Ta<sub>3</sub>Pd(310) (No. 223)
functional: DFT (r2SCAN)
surface energy: 2.80 J/m2